1. KNaCl<sub>2</sub> (11-20) in R-3m, 8.5 Å slab: HSE06@PBE electron affinity 1.5 eV